Q: What does rSCAN give for C3Si in P-4m2 (-2% biaxial strain in the (001) plane)?
A: The volume per atom is 8 Å³ per atom.

Q: What does DFT-PBE give for trigonal K3Cl2Br in P-3m1 (-2% (0001) biaxial strain)?
A: The volume per atom is 30 Å³ per atom.